DFT results

orthorhombic calcium tungsten oxide (Ca2WO5) (Pna2_1) by r2SCAN+U => density 5.62 g/cc, energy above the convex hull of competing phases 46 meV per atom
WP (P63/mmc), (10-11) surface by r²SCAN => specific surface energy 1.8 J m⁻²
trigonal Ta2VMn3 intermetallic (P-3m1), (01-11) face, ISPIN = 1 by r²SCAN => specific surface energy 3.5 J m⁻²
rhombohedral Sn3Cu3Pb3Sr3SbS16 (R3c), temperature: 300 by Boltzmann equation in PET-MAD, on a structure that the potential relaxed and DFT didn't => relative coherence contribution to the lattice thermal conductivity at 300 K (BTE, machine-learned potential) 42.99 %, relative contribution of four-phonon processes to the scattering of heat-carrying modes at 300 K, from the Boltzmann transport equation with a machine-learned potential 10.3 %, phonon mean free path at 50% cumulative lattice thermal conductivity at 300 K (BTE, machine-learning potential) 33.9 nm, lattice thermal conductivity along the a axis at 300 K from the Boltzmann transport equation with a machine learning interatomic potential 0.49 W/mK, bb component of the lattice thermal conductivity tensor at 300 K (BTE with MLIP force constants) 0.49 W/mK, lattice thermal conductivity κ_L in the c direction at 300 K from the phonon BTE with a machine learning interatomic potential 0.48 W/mK
monoclinic AlLiGe2Si5As2 (C2/m) by r²SCAN => density 3.32 g/cc, energy above the convex hull of competing phases 46 meV per atom, cohesion energy 4.01 eV atom⁻¹
cubic barium hafnium oxide (Ba6HfO8) (Fm-3m) by r²SCAN => E_f -3.0 eV atom⁻¹
HgTe6 (C2) by strained cells' levels (r2SCAN, without spin-orbit coupling) => electron deformation potential 2.2 eV
Y2NbRu2 (Fdd2) by r²SCAN => net spin moment 0.0 μ_B/atom
tetragonal ordered BeTe0.5Se0.5 (I-42d) by G₀W₀@r2SCAN (with r2SCAN's spin-orbit coupling added) => computed E_g^dir (G0W0+SOC) 3.39 eV, computed G₀W₀+SOC gap difference E_g(direct) − E_g(fundamental) 0.00 eV
Bi4Sc2In6Ga4O21 (Cm) by r2SCAN, from the optical spectrum => intraband plasma frequency 3.97 eV
monoclinic thallium gallium aluminum iodide (TlGaAlI3) (P2_1/m), (010) face by r2SCAN+rVV10 => specific surface energy 0.2 J m⁻²
tetragonal Nb2Zr2Ba3KO12 (P-4m2) by r²SCAN => B_0 175 GPa